Simulation summary

Sb$_3$AsO$_2$S$_4$ in P1, scheme: MBD-FI, parts: layers / HSE06 without dispersion (on r²SCAN+D4's structures) / exfoliation energy in HSE06 without a dispersion term: 3.1 meV/Å²
alpha-ZrNI in Pmmn, scheme: MBD-FI, parts: layers / HSE06 without dispersion (on r²SCAN+rVV10's structures) / exfoliation energy in HSE06 without a dispersion term: -1.4 meV/Å²